First-principles data

- Al2SnIBr5 (P1): SOGGA11 theoretical E_g 2.7 eV
- CdHg3ZnTe5(11-20) surface (R3m), 4.5 Å thin film: r2SCAN+D3(BJ) theoretical E_g 1.9 eV